Simulation summary

RPBE//r2SCAN+rVV10 run on (101)-oriented alpha-cristobalite SiO2 with a silanol number of 4.9 OH/nm2 (all single silanols), reaction O-SiF3* + H2O → O-SiF2(OH)* + HF (co-reactant's ligand exchange; following O-H* + SiF4 → O-SiF3* + HF; the grafted Si is bonded to one O of the surface), A_cell = 1.63 nm² (remark: r2SCAN+rVV10 missed its lab check on barriers; a higher saddle may lie on the way) finished: activation energy from the adsorbed state = 1.16 eV, ΔETS (vs. separated reactants) = 0.76 eV, activation barrier for the reverse reaction, starting from the adsorbed products = 0.80 eV, overall barrier for reaction and desorption, taken as the largest uphill energy difference from any earlier to any later state = 1.16 eV
r2SCAN+rVV10 run on slab of Ge(111) whose top-layer atoms are each capped with one H, etch step (*Ge)GeF3 + HF(g) → *GeH + GeF4(g) (HF breaking the last Ge-Ge back bond), A_cell = 1.25 nm² (remark: this method missed its lab check on barriers) finished: activation energy from the adsorbed state = 1.99 eV, ΔETS vs. isolated reactants = 1.60 eV, Ea,rev (from adsorbed products) = 1.27 eV